Calculated properties

r²SCAN predicts that SrMnAl9 (P63/mmc) has a largest sphere-integrated spin magnetic moment of 1.89 Bohr magnetons.
r²SCAN+U predicts that F5MoPb (C2/c, #15) has a largest sphere-integrated spin magnetic moment of 1.72 Bohr magnetons, an average spin splitting within 1 eV below the valence band maximum of 0.006 eV, an avg. spin splitting (CBM to CBM + 1 eV) of 0.050 eV and an altermagnetic stabilisation energy, min E_other − min E_AM of -0.2 meV per magnetic atom.
r²SCAN+rVV10 predicts that C5H6CoO4 (P2/c, #13) has a largest sphere-integrated spin magnetic moment of 2.45 Bohr magnetons and an altermagnetic stabilisation energy, min E_other − min E_AM of -1.6 meV per magnetic atom.
r²SCAN gives CoRhRuV (Pmmm, #47) a largest sphere-integrated spin magnetic moment of 1.48 Bohr magnetons.
r²SCAN gives WMn4Ir (F-43m) a largest sphere-integrated spin magnetic moment of 2.29 Bohr magnetons, an average spin splitting within 1 eV below the valence band maximum of 0.166 eV, an avg. spin splitting (CBM to CBM + 1 eV) of 0.17 eV, a maximum spin polarisation of the current of 27 % and an altermagnetic stabilisation energy, min E_other − min E_AM of 11 meV per magnetic atom.
r²SCAN predicts that Al7HfMn5 (Imm2, #44) has a largest sphere-integrated spin magnetic moment of 2.69 Bohr magnetons.
r²SCAN predicts that Ag2FeY8 (C2/m, #12) has a largest sphere-integrated spin magnetic moment of 2.71 Bohr magnetons.
r²SCAN gives NpIr2Si2 (P4/nmm) a largest sphere-integrated spin magnetic moment of 3.58 Bohr magnetons.
r²SCAN+U predicts that Rb3PbNi2F9 (P-3m1) has a largest sphere-integrated spin magnetic moment of 1.74 Bohr magnetons.
r²SCAN+U predicts that BaCoO8P2 (C2/m, #12) has a largest sphere-integrated spin magnetic moment of 0.79 Bohr magnetons.
r²SCAN predicts that SnTi2Zr (Cmcm, #63) has a largest sphere-integrated spin magnetic moment of 0.41 Bohr magnetons.
r²SCAN gives IrNi5V2 (Pbam, #55) a largest sphere-integrated spin magnetic moment of 0.75 Bohr magnetons and an altermagnetic stabilisation energy, min E_other − min E_AM of -21 meV per magnetic atom.
r²SCAN predicts that B4CoU (Pbam, #55) has a largest sphere-integrated spin magnetic moment of 1.52 Bohr magnetons and an altermagnetic stabilisation energy, min E_other − min E_AM of -24 meV per magnetic atom.
r²SCAN gives Ba2IrO6Rb2 (C2/m, #12) a largest sphere-integrated spin magnetic moment of 1.19 Bohr magnetons.
r²SCAN+rVV10 gives K2NpSrTe4 (P2/m, #10) a largest sphere-integrated spin magnetic moment of 3.30 Bohr magnetons.
r²SCAN+U predicts that BiCrO6Ti (P4_2nm, #102) has a largest sphere-integrated spin magnetic moment of 2.39 Bohr magnetons, an average spin splitting within 1 eV below the valence band maximum of 0.034 eV, an avg. spin splitting (CBM to CBM + 1 eV) of 0.043 eV and an altermagnetic stabilisation energy, min E_other − min E_AM of 0.0 meV per magnetic atom.
r²SCAN gives FeSe4Ta2 (C2/m, #12) a largest sphere-integrated spin magnetic moment of 3.23 Bohr magnetons.
r²SCAN predicts that Co2La3Zn3 (Cmcm, #63) has a largest sphere-integrated spin magnetic moment of 1.42 Bohr magnetons and an altermagnetic stabilisation energy, min E_other − min E_AM of -28 meV per magnetic atom.
r²SCAN+U predicts that CdNi4O8 (R-3m) has a largest sphere-integrated spin magnetic moment of 1.67 Bohr magnetons.
r²SCAN predicts that GaMnRhTi (I-4m2, #119) has a largest sphere-integrated spin magnetic moment of 3.64 Bohr magnetons.
r²SCAN gives Co5InAl4 (P4/mmm) a largest sphere-integrated spin magnetic moment of 0.90 Bohr magnetons.
r²SCAN gives AgAu3Hf2 (P4mm, #99) a largest sphere-integrated spin magnetic moment of 0.16 Bohr magnetons.
r²SCAN+U predicts that O3V2 (P2_1/c, #14) has a largest sphere-integrated spin magnetic moment of 1.54 Bohr magnetons and an altermagnetic stabilisation energy, min E_other − min E_AM of -12 meV per magnetic atom. Experiment gives O3V2 (monoclinic, C2/c) an ordered moment of 1.2 μB (for V, low-temperature insulating phase).
r²SCAN+rVV10 predicts that Br6Cs2NaYb (Fm-3m, #225) has a largest sphere-integrated spin magnetic moment of 0.81 Bohr magnetons.
r²SCAN+U+rVV10 predicts that Mg5VCl12 (C2/m) has a largest sphere-integrated spin magnetic moment of 2.50 Bohr magnetons.
r²SCAN gives Na2RuO3 (C2/c) a largest sphere-integrated spin magnetic moment of 1.12 Bohr magnetons.
r²SCAN+rVV10 gives Rb2MnTe2 (Ibam) a largest sphere-integrated spin magnetic moment of 4.31 Bohr magnetons.
r²SCAN+rVV10 gives Cl4Pa (I4_1/amd, #141) a largest sphere-integrated spin magnetic moment of 0.92 Bohr magnetons.
r²SCAN+rVV10 gives Cs2Se6UY2 (C2/m, #12) a largest sphere-integrated spin magnetic moment of 1.98 Bohr magnetons.
r²SCAN predicts that Li6N6Ti2U (P-31m, #162) has a largest sphere-integrated spin magnetic moment of 0.86 Bohr magnetons.
r²SCAN+U gives Bi2NiO6Ru (P2_1/c, #14) a largest sphere-integrated spin magnetic moment of 1.68 Bohr magnetons and an altermagnetic stabilisation energy, min E_other − min E_AM of -1.0 meV per magnetic atom.
r²SCAN gives Ac2O8PuTl (P2/m, #10) a largest sphere-integrated spin magnetic moment of 1.16 Bohr magnetons.